Calculated properties

r²SCAN+U predicts that rhombohedral NiCr2TiO6 in R3, rhombohedral has a net moment of 0.4 μB per atom.

r2SCAN meta-GGA gives tetragonal SrAcCo2O6 in P4/mmm, tetragonal a net moment of 0.5 μB per atom.

DFT (PBE) predicts that cubic Rb2ZrI6 in Fm-3m, cubic has a net moment of 0.0 μB per atom.

r²SCAN+rVV10 gives Y2SiI2 in P-3m1 a net moment of 0.0 μB per atom.